MACE-MPA-0 (machine-learned potential) run on rhombohedral YPdGe2 in R-3m finished: mean atomic volume = 19.4 A^3/atom
SG4 run on tetragonal Sr3CaS2O2 in P4/mmm finished: mean atomic volume = 21.7 A^3/atom
r²SCAN run on Sn5C3 in I-42m finished: mean atomic volume = 20.0 A^3/atom
HSE06 run on trigonal Sc6O in P-31m, at 2 GPa finished: mean atomic volume = 20.6 A^3/atom
AM05 run on orthorhombic NiCuIn in Amm2 finished: mean atomic volume = 15.8 A^3/atom
BEEF-vdW run on monoclinic Cd4Se3Te in Cm finished: mean atomic volume = 32.2 A^3/atom
HSE06 run on HfIr in Cmmm finished: mean atomic volume = 17.3 A^3/atom
LDA run on CaS3 in P-421m finished: mean atomic volume = 18.6 A^3/atom
PET-OMat-S (machine-learned potential) run on monoclinic Li2MgSnSe2Te2 in C2 finished: mean atomic volume = 29.5 A^3/atom
r²SCAN run on monoclinic Hg3Zn3SeS3Te2 in Cm finished: mean atomic volume = 26.2 A^3/atom
r²SCAN run on trigonal Sn3Ge2Si in P3m1 finished: mean atomic volume = 28.2 A^3/atom
GFN1-xTB (tight binding) run on trigonal SnGe6C in P3m1, +2.25% uniaxial strain along [0001] finished: mean atomic volume = 22.5 A^3/atom